Relaxed structures from a DFT study of randomly placed Ti atoms on Ru sites in Ru (P63/mmc); 12.0 per 100 lattice sites

They can include metastable forms, forms that only their symmetry keeps from distorting, and reference structures, such as a clean host or a free molecule. Many lattices were held, and may come from another functional. Learned potentials proposed many of the starting structures, and made any amorphous part.

A periodic cell (169 Ru and 23 Ti atoms), relaxed in PBEsol with the lattice free:
192
Lattice="5.3869 -9.3491 -8.5674 10.7844 0.0059 8.5677 -5.3892 -9.3415 8.5575" pbc="T T T"
Ti 6.685 -8.601 -5.455
Ru 5.362 -10.923 -5.361
Ru 4.022 -8.576 -5.348
Ru 6.747 -10.133 -3.268
Ru 2.683 -12.456 -3.229
Ru 5.378 -12.473 -3.249
Ru 9.401 -10.165 -3.25
Ru 4.064 -10.111 -3.208
Ti 8.076 -7.862 -3.213
Ru 2.681 -7.775 -3.226
Ru 5.39 -7.768 -3.226
Ru 4.041 -5.45 -3.185
Ru 2.697 -15.571 -1.087
Ru 1.363 -13.261 -1.078
Ru 6.711 -13.251 -1.124
Ru 4.025 -13.237 -1.071
Ti 10.664 -10.961 -1.071
Ru 2.698 -10.937 -1.101
Ru 5.376 -10.935 -1.113
Ru 8.043 -10.921 -1.12
Ru 3.993 -8.555 -1.113
Ru 1.345 -8.541 -1.06
Ru 2.694 -6.236 -1.086
Ru 5.385 -6.205 -1.081
Ti 1.345 -3.892 -1.081
Ru 4.05 -3.904 -1.094
Ti 6.651 -8.601 -0.956
Ru 9.383 -8.544 -1.05
Ti 12.13 -8.533 -0.961
Ru 8.088 -6.226 -1.021
Ti 4.051 -10.158 0.938
Ru -0.005 -17.132 1.043
Ru 2.705 -17.137 1.022
Ru 6.711 -14.802 1.03
Ru 2.697 -12.477 1.034
Ti 8.044 -12.452 1.044
Ru 4.027 -5.451 1.031
Ru 6.73 -5.447 1.045
Ru 5.381 -3.13 1.01
Ru 1.344 -0.809 1.016
Ru 1.348 -14.823 1.059
Ru 4.043 -14.813 1.067
Ti 10.845 -12.602 1.076
Ti 0.006 -12.477 1.144
Ru 5.371 -12.48 1.066
Ru 1.342 -10.096 1.1
Ru 6.739 -10.122 1.12
Ru 9.42 -10.067 1.057
Ru 12.109 -10.144 1.119
Ru 14.817 -10.103 1.082
Ru -0.003 -7.794 1.061
Ru 2.678 -7.776 1.055
Ru 5.394 -7.759 1.087
Ru 8.084 -7.768 1.133
Ru 10.763 -7.795 1.13
Ru 13.485 -7.78 1.103
Ru 1.352 -5.448 1.08
Ru 9.445 -5.441 1.086
Ru -0.01 -3.11 1.082
Ru 2.683 -3.113 1.084
Ru 5.351 -1.56 3.145
Ru 4.069 -17.927 3.175
Ru 2.697 -15.591 3.16
Ru 5.415 -15.605 3.188
Ru 0.01 -15.543 3.198
Ru 8.076 -15.522 3.169
Ru -1.348 -13.259 3.225
Ru 1.37 -13.26 3.25
Ru 9.429 -13.254 3.22
Ru 4.024 -13.229 3.153
Ru 6.762 -13.223 3.201
Ru 12.154 -13.247 3.229
Ru -0.003 -10.893 3.227
Ru 2.685 -10.913 3.212
Ru 5.391 -10.908 3.188
Ru 8.054 -10.898 3.25
Ru 13.513 -10.913 3.206
Ru -1.345 -8.56 3.218
Ru 1.316 -8.573 3.216
Ti 3.992 -8.587 3.192
Ru 6.751 -8.577 3.208
Ru 9.428 -8.528 3.24
Ru 12.13 -8.535 3.212
Ru -0.005 -6.24 3.208
Ru 2.664 -6.223 3.202
Ru 8.106 -6.216 3.22
Ru 10.779 -6.212 3.205
Ru 13.492 -6.222 3.224
Ru -1.352 -3.898 3.222
Ru 1.346 -3.894 3.172
Ru 4.012 -3.886 3.186
Ru 9.458 -3.893 3.202
Ti 6.799 -3.788 3.215
Ru 2.705 -1.573 3.188
Ti 10.765 -10.864 3.327
Ti 5.402 -6.204 3.276
Ti 8.073 -17.067 5.212
Ti 6.714 -0.876 5.204
Ti 4.05 -14.81 5.341
Ru 0.011 -12.468 5.328
Ru -2.69 -12.441 5.337
Ru 12.169 -10.082 5.335
Ru -2.698 -7.787 5.349
Ru -0.006 -7.789 5.33
Ru 1.323 -5.461 5.321
Ru 4.024 -5.456 5.3
Ru 9.446 -5.426 5.345
Ru 12.138 -5.444 5.326
Ru 5.387 -3.163 5.346
Ru 2.676 -3.118 5.349
Ru 10.78 -3.093 5.312
Ru 5.443 -17.182 5.359
Ru 1.33 -14.8 5.362
Ru 6.753 -14.773 5.372
Ru 12.152 -14.795 5.357
Ti 9.476 -14.699 5.368
Ru 2.688 -12.462 5.366
Ti 5.49 -12.474 5.355
Ru 10.833 -12.471 5.367
Ru 8.134 -12.386 5.355
Ru -1.351 -10.118 5.355
Ru 1.351 -10.111 5.364
Ti 4.041 -10.119 5.449
Ru 6.749 -10.099 5.369
Ru 9.408 -10.069 5.36
Ru 2.681 -7.767 5.392
Ru 5.385 -7.8 5.386
Ru 8.06 -7.755 5.356
Ru 10.79 -7.78 5.356
Ru -1.346 -5.447 5.356
Ru 6.763 -5.44 5.367
Ru 8.122 -3.129 5.39
Ti 10.776 -10.857 7.391
Ru 3.998 -3.896 7.427
Ru 9.433 -17.909 7.481
Ru 10.778 -15.559 7.494
Ru 5.403 -15.541 7.507
Ru 1.358 -13.23 7.495
Ru 4.052 -13.233 7.515
Ru 6.771 -13.243 7.538
Ru 9.444 -13.227 7.54
Ru -2.69 -10.886 7.455
Ru -0.007 -10.9 7.478
Ru 2.701 -10.901 7.509
Ru 8.068 -10.897 7.522
Ru -4.049 -8.569 7.502
Ru -1.354 -8.576 7.477
Ru 1.349 -8.57 7.465
Ru 4 -8.568 7.521
Ru 6.752 -8.575 7.504
Ru 9.433 -8.521 7.512
Ru -0.002 -6.247 7.503
Ru 2.66 -6.211 7.471
Ti 5.404 -6.213 7.49
Ru 8.111 -6.226 7.518
Ru 10.767 -6.23 7.494
Ru 6.779 -3.869 7.458
Ru 9.433 -3.888 7.515
Ru 8.065 -1.539 7.509
Ru 10.769 -1.534 7.489
Ru 8.083 -15.55 7.567
Ru 5.424 -10.892 7.561
Ru 9.446 -14.81 9.641
Ru 2.699 -12.461 9.628
Ru 5.405 -12.459 9.632
Ru 1.354 -10.154 9.623
Ru -1.373 -10.109 9.598
Ru 4.041 -10.134 9.613
Ru -0.017 -7.784 9.578
Ti 2.706 -7.764 9.641
Ru 8.088 -7.779 9.631
Ru 4.062 -5.473 9.64
Ru 9.451 -5.435 9.632
Ru 8.114 -3.087 9.646
Ru 6.742 -14.786 9.668
Ru 8.083 -12.439 9.663
Ru 6.766 -10.112 9.67
Ru 9.437 -10.105 9.654
Ru 5.445 -7.793 9.658
Ru 6.788 -5.482 9.673
Ru 2.739 -10.851 11.726
Ru 1.339 -8.566 11.694
Ru 5.395 -6.233 11.729
Ru 6.754 -13.222 11.79
Ru 5.409 -10.879 11.769
Ru 8.11 -10.897 11.764
Ru 4.077 -8.571 11.768
Ru 6.765 -8.564 11.796
Ru 8.106 -6.226 11.791
Ru 4.065 -10.114 13.926
Ru 6.75 -10.124 13.92
Ru 5.419 -7.784 13.922

A periodic cell (169 Ru and 23 Ti atoms), relaxed in PBEsol with the lattice free:
192
Lattice="-8.087 9.3358 -4.2661 -2.7045 4.6797 12.8412 10.7978 9.3487 -0.0002" pbc="T T T"
Ru -6.755 8.549 -3.194
Ru -5.383 10.918 -3.186
Ti -2.673 10.898 -3.19
Ru -1.313 13.241 -3.226
Ru -4.027 13.252 -3.234
Ru 0.019 15.587 -3.233
Ru 2.702 15.569 -3.238
Ru 1.37 17.892 -3.239
Ru -6.758 10.117 -1.163
Ru -4.036 5.436 -1.138
Ru 1.359 5.435 -1.113
Ru -5.367 7.783 -1.137
Ru -2.71 7.803 -1.103
Ru 0.017 7.783 -1.085
Ru 2.698 7.786 -1.053
Ru -4.048 10.1 -1.085
Ru -1.322 10.111 -1.092
Ru 1.337 10.12 -1.052
Ru 4.011 10.109 -1.061
Ru 6.771 10.121 -1.079
Ru -0.003 12.432 -1.09
Ru 2.716 12.442 -1.051
Ru 8.081 12.442 -1.078
Ru -5.351 12.47 -1.09
Ru -2.695 12.483 -1.09
Ru 5.409 12.49 -1.058
Ru 1.358 14.769 -1.083
Ru 4.048 14.796 -1.086
Ti -1.338 14.851 -1.143
Ru 2.693 17.104 -1.09
Ru 0.013 17.168 -1.073
Ru -1.338 5.463 -1.047
Ru -1.326 3.892 0.995
Ru -2.715 6.213 1.011
Ru 0.022 6.196 1.029
Ru 5.406 6.257 1.036
Ti -6.759 8.499 0.963
Ti 5.334 10.869 1.023
Ti -5.432 10.951 0.983
Ru -4.016 13.304 1.042
Ru 0.005 1.579 1.063
Ru 1.344 3.893 1.071
Ru 2.704 6.235 1.054
Ti -1.311 8.45 1.138
Ru 4.04 8.541 1.083
Ru 6.752 8.54 1.076
Ru -4.064 8.573 1.055
Ru 1.381 8.569 1.056
Ru -8.03 10.878 1.1
Ti -2.662 10.907 1.05
Ru 0.015 10.86 1.083
Ru 2.668 10.905 1.103
Ti 8.149 10.902 1.127
Ru -6.722 13.214 1.063
Ru 1.351 13.229 1.069
Ru 4.009 13.213 1.097
Ru 6.754 13.236 1.092
Ti 5.43 15.45 1.059
Ru 2.669 15.533 1.05
Ru -2.693 15.598 1.087
Ru 0.027 15.589 1.103
Ru -1.329 17.88 1.101
Ru 1.35 17.876 1.072
Ti -1.307 13.28 1.151
Ru 1.387 5.444 3.148
Ti -1.392 5.475 3.12
Ru 0.012 3.099 3.228
Ru 4.038 5.467 3.19
Ru -5.443 7.773 3.192
Ru -2.758 7.833 3.166
Ru 0.051 7.758 3.222
Ru 2.699 7.788 3.227
Ru 5.403 7.844 3.185
Ru -4.031 10.133 3.215
Ru 1.308 10.096 3.221
Ru 4.037 10.114 3.25
Ru 6.725 10.133 3.244
Ru 9.498 10.108 3.229
Ru -0.006 12.437 3.237
Ru 2.685 12.442 3.243
Ru -8.092 12.466 3.2
Ru 5.418 12.454 3.214
Ru 8.079 12.495 3.21
Ru -4.018 14.828 3.221
Ru 1.323 14.77 3.218
Ru 4.034 14.756 3.245
Ru -0.01 17.136 3.238
Ru -2.685 17.157 3.233
Ru 1.357 19.472 3.247
Ru -4.072 5.466 3.261
Ru -1.369 10.14 3.279
Ru -2.674 12.477 3.285
Ti -5.331 12.582 3.29
Ru -1.343 14.823 3.255
Ti 2.644 17.011 3.308
Ti -6.72 10.112 3.408
Ti -4.191 8.595 5.337
Ti -1.331 8.554 5.316
Ru 2.697 10.904 5.345
Ti 8.123 10.916 5.319
Ru 4.051 13.23 5.346
Ru 5.374 15.562 5.323
Ru 0.008 20.251 5.332
Ru -1.316 3.913 5.377
Ti 0.089 6.13 5.417
Ru -2.73 6.225 5.394
Ru 2.736 6.244 5.353
Ru 1.386 8.579 5.385
Ru 4.068 8.587 5.358
Ru -8.114 10.908 5.427
Ru -5.406 10.941 5.446
Ru -2.711 10.947 5.373
Ru 0.017 10.909 5.395
Ru 5.384 10.925 5.354
Ru -9.43 13.24 5.365
Ru -6.76 13.233 5.387
Ru 1.344 13.233 5.351
Ru -4.032 13.261 5.417
Ru -1.34 13.252 5.352
Ru 6.742 13.26 5.38
Ru 2.683 15.543 5.44
Ru -5.383 15.565 5.394
Ru -2.692 15.598 5.375
Ru 0.004 15.587 5.364
Ru -4.013 17.928 5.37
Ru -1.344 17.906 5.388
Ru 1.325 17.923 5.394
Ru 3.998 17.907 5.435
Ru -1.348 5.456 7.53
Ru 1.378 5.504 7.533
Ru -5.43 7.762 7.541
Ru -2.688 7.79 7.508
Ru 0.039 7.815 7.523
Ru 2.724 7.802 7.469
Ru -6.745 10.118 7.514
Ru -4.025 10.136 7.529
Ru -1.359 10.107 7.507
Ru 1.335 10.132 7.471
Ru 4.063 10.135 7.521
Ru 6.748 10.127 7.518
Ru -8.085 12.455 7.513
Ru -5.39 12.494 7.511
Ru -2.688 12.474 7.513
Ru -0.022 12.459 7.493
Ti 2.705 12.484 7.5
Ru 5.428 12.458 7.479
Ru 8.105 12.477 7.519
Ru -6.724 14.806 7.492
Ru -4.031 14.812 7.499
Ru -1.352 14.802 7.502
Ru 1.313 14.808 7.493
Ru 4.063 14.809 7.491
Ru 6.735 14.816 7.496
Ru -5.407 17.139 7.485
Ru -2.689 17.142 7.51
Ru -0.008 17.122 7.524
Ru 2.674 17.121 7.5
Ru -1.339 19.458 7.488
Ru 1.342 19.47 7.526
Ru -0.006 21.786 7.499
Ru -2.707 6.208 9.614
Ru 0 6.22 9.598
Ti -4.047 8.57 9.599
Ru -1.355 8.59 9.639
Ti 1.346 8.58 9.645
Ru -8.101 10.888 9.625
Ru -5.407 10.918 9.622
Ru -2.678 10.925 9.64
Ru -0.005 10.929 9.622
Ru 5.388 10.917 9.628
Ru -6.746 13.235 9.576
Ru 4.068 13.217 9.647
Ru -1.342 13.251 9.625
Ru 6.753 13.253 9.619
Ru -2.673 15.583 9.627
Ru -0.03 15.587 9.633
Ru 5.409 15.556 9.645
Ru 1.329 17.919 9.627
Ru 4.035 17.91 9.633
Ru 2.723 10.921 9.665
Ru -4.046 13.214 9.662
Ru 1.334 13.218 9.655
Ti 2.691 15.548 9.685
Ru -1.348 17.908 9.658
Ru 2.7 12.498 11.741
Ru 6.741 14.797 11.742
Ti -1.35 5.455 11.762
Ru -2.688 7.813 11.78
Ru 0.001 7.82 11.804
Ru 1.336 10.147 11.782
Ru 4.047 10.139 11.787
Ru 5.396 12.478 11.765

A periodic cell (169 Ru and 23 Ti atoms), relaxed in PBEsol with the lattice free:
192
Lattice="1.3479 -2.3435 12.8403 -12.1327 -7.0118 0.0037 6.7415 -11.6858 -4.2745" pbc="T T T"
Ru -5.352 -17.143 -3.25
Ru -4.037 -14.802 -3.251
Ru 4.046 -10.101 -3.296
Ru -2.697 -17.155 -3.184
Ru -1.346 -14.835 -3.178
Ru 1.352 -14.829 -3.188
Ti 0.048 -12.536 -3.243
Ru 5.391 -12.456 -3.21
Ru 2.734 -12.437 -3.162
Ru -4.009 -17.934 -1.066
Ru -2.679 -15.602 -1.061
Ru -0.011 -15.582 -1.089
Ti -5.339 -15.475 -1.056
Ru 4.076 -13.282 -1.094
Ru -6.758 -13.194 -1.062
Ru -4.039 -13.218 -1.091
Ru -1.357 -13.24 -1.06
Ru -5.422 -10.902 -1.103
Ru -2.699 -10.889 -1.057
Ti 2.594 -10.937 -1.078
Ti 5.428 -10.872 -1.125
Ru 4.016 -8.567 -1.076
Ru -4.05 -8.544 -1.104
Ru -2.693 -6.223 -1.055
Ru 1.353 -3.901 -1.068
Ru 1.33 -13.292 -1.014
Ru -8.077 -10.888 -1.04
Ru -0.02 -10.901 -1.012
Ru -6.738 -8.57 -1.031
Ru -1.375 -8.559 -1.019
Ru 1.338 -8.54 -1
Ru 0.001 -6.188 -1.045
Ru 2.667 -6.233 -1.049
Ru -0.012 -12.478 1.035
Ru -4.067 -5.465 1.045
Ru -2.703 -17.15 1.083
Ru -5.38 -17.142 1.099
Ru -6.755 -14.842 1.124
Ru -4.03 -14.822 1.1
Ru -1.34 -14.806 1.072
Ru 1.336 -14.837 1.07
Ti -5.418 -12.543 1.056
Ru -2.671 -12.49 1.1
Ru -8.11 -12.438 1.056
Ru 2.664 -12.449 1.077
Ru -9.438 -10.115 1.069
Ru -6.751 -10.12 1.083
Ti -4.042 -10.093 1.068
Ru -1.34 -10.119 1.088
Ru 1.363 -10.116 1.109
Ru 4.034 -10.089 1.126
Ru -10.781 -7.769 1.07
Ru -8.08 -7.795 1.071
Ru -5.408 -7.771 1.084
Ru -2.686 -7.784 1.074
Ru -0.027 -7.755 1.062
Ru 2.718 -7.802 1.071
Ru -6.736 -5.462 1.068
Ru 1.348 -5.459 1.097
Ru -1.341 -5.449 1.085
Ru -2.709 -3.143 1.086
Ru 0.008 -3.112 1.073
Ti 5.344 -12.483 1.193
Ti -2.687 -6.19 3.119
Ru -4.043 -17.951 3.187
Ru -1.348 -17.934 3.187
Ru -5.377 -15.563 3.198
Ru -2.699 -15.596 3.198
Ru -0.014 -15.601 3.19
Ru 2.657 -15.617 3.223
Ru -4.039 -13.263 3.219
Ru -1.352 -13.259 3.233
Ti 1.37 -13.241 3.159
Ru -8.066 -10.901 3.19
Ru -2.705 -10.9 3.208
Ru -0.016 -10.908 3.199
Ru 2.713 -10.904 3.214
Ru 5.417 -10.907 3.24
Ru -9.435 -8.565 3.228
Ru -6.723 -8.583 3.209
Ru -4.055 -8.571 3.217
Ru -1.376 -8.599 3.214
Ti 1.316 -8.556 3.213
Ru 4.047 -8.57 3.223
Ru -8.083 -6.241 3.214
Ru -5.412 -6.244 3.236
Ru 0.029 -6.203 3.228
Ru 2.698 -6.214 3.198
Ru -4.056 -3.902 3.206
Ru -1.343 -3.855 3.211
Ru 1.374 -3.9 3.175
Ru 0.032 -1.548 3.164
Ru -6.745 -13.244 3.252
Ru 4.056 -13.235 3.255
Ru 6.775 -13.245 3.267
Ru -5.413 -10.894 3.251
Ti 0.09 -3.182 5.241
Ti -2.691 -17.15 5.332
Ru 0.016 -17.186 5.333
Ru -5.386 -17.139 5.344
Ru -6.728 -14.817 5.338
Ru -1.359 -14.802 5.301
Ru 4.049 -14.821 5.338
Ru -5.378 -12.467 5.306
Ru -2.705 -12.455 5.349
Ru -8.094 -12.446 5.328
Ru -0.002 -12.439 5.342
Ru -4.049 -10.147 5.341
Ru -1.355 -10.148 5.339
Ru 1.365 -10.121 5.339
Ru 4.05 -10.116 5.307
Ru -10.764 -7.791 5.322
Ru -8.089 -7.806 5.341
Ru -6.741 -5.461 5.337
Ru -1.338 -5.468 5.349
Ru -2.753 -3.15 5.324
Ru -4.017 -19.487 5.371
Ru -4.047 -14.795 5.379
Ru 2.685 -12.462 5.35
Ru 5.396 -12.49 5.351
Ru -9.395 -10.123 5.353
Ru -6.742 -10.142 5.386
Ru -5.415 -7.792 5.361
Ti -2.706 -7.799 5.429
Ru 0.009 -7.772 5.352
Ru 2.72 -7.787 5.382
Ru -4.058 -5.452 5.37
Ru 1.363 -5.486 5.351
Ti 1.324 -14.836 5.502
Ru -5.368 -15.606 7.448
Ti -1.409 -13.287 7.421
Ti -6.738 -13.236 7.426
Ti 2.738 -10.94 7.424
Ru 1.344 -8.551 7.447
Ti -1.38 -3.821 7.446
Ru -1.345 -17.954 7.501
Ru -4.048 -17.917 7.518
Ru -0.014 -15.663 7.493
Ru 2.702 -15.66 7.502
Ru -2.716 -15.604 7.515
Ru -4.055 -13.263 7.502
Ru 1.327 -13.255 7.503
Ru 4.044 -13.273 7.502
Ru 6.751 -13.234 7.488
Ru -8.087 -10.887 7.499
Ru -5.387 -10.893 7.499
Ru -2.692 -10.877 7.479
Ru -0.022 -10.894 7.462
Ru 5.403 -10.902 7.453
Ru -9.448 -8.573 7.487
Ru -6.739 -8.585 7.487
Ru -4.061 -8.594 7.52
Ru -1.336 -8.577 7.536
Ru 4.041 -8.561 7.491
Ru -5.39 -6.254 7.493
Ru -2.694 -6.237 7.498
Ru 0.013 -6.219 7.466
Ru 2.682 -6.236 7.512
Ru 1.367 -3.908 7.503
Ru -5.391 -17.186 9.623
Ru -4.019 -14.806 9.641
Ru -1.364 -14.806 9.645
Ru -5.392 -12.461 9.639
Ru -6.737 -10.155 9.636
Ru -9.427 -10.125 9.648
Ru -4.06 -10.148 9.64
Ru -1.376 -10.134 9.636
Ru -8.085 -7.824 9.63
Ru -5.408 -7.803 9.646
Ru -2.708 -7.827 9.618
Ru -0.021 -7.768 9.643
Ru 2.711 -7.76 9.622
Ru -4.086 -5.495 9.626
Ru 1.361 -5.438 9.637
Ru 0.014 -3.124 9.642
Ti -6.725 -14.86 9.699
Ru -8.096 -12.455 9.654
Ru -2.703 -12.448 9.667
Ti 0.009 -12.444 9.692
Ru 2.731 -12.431 9.65
Ru 4.045 -10.163 9.668
Ti 1.327 -9.983 9.717
Ti -1.349 -5.527 9.672
Ru -9.423 -8.581 11.736
Ru -8.081 -10.9 11.799
Ru -6.744 -8.593 11.776
Ru -4.053 -8.587 11.77
Ru -2.707 -6.26 11.782
Ru -5.398 -6.234 11.758
Ru 0.03 -6.223 11.818
Ru 1.39 -3.907 11.763
Ti -1.335 -3.858 11.869
